DFT results

Ca₁₇HgSb₆(BO₃)₆ [P31m], (101̄0)-oriented surface by DFT (r2SCAN) -> surface energy γ 1.0 J m⁻²